{"formula": "P4/nmm NdOCl(001)/I-42d CuInSe2(110) interface", "xc": "r2SCAN+rVV10 with HSE06 band edges", "remark": "4f levels left out", "valence offset (film less substrate) [eV]": -2.59, "conduction offset (film less substrate) [eV]": 2.61}